{"formula": "C₁₁H₁₈N₂O₂", "sg": "No. 2", "xc": "r2SCAN+rVV10", "m*_h,∥c [mₑ]": 2.5}